amorphous SiO2 with 4.1 OH per nm², reaction CoCp(CO)2 → Co(C5H5)(CO)* + CO (CoCp(CO)2 = dicarbonyl(cyclopentadienyl)cobalt), 1.45 nm² cell, gas at 10 Pa
functional: transition-state theory on optB88-vdW//r2SCAN+rVV10
remark: r2SCAN+rVV10 missed its lab check on sticking probabilities; one patch of a glass that a learned potential made; the slab has a lower form; with estimated vibrations
log10 of the rate constant from the adsorbed state in s⁻¹ at 250 °C: -8.2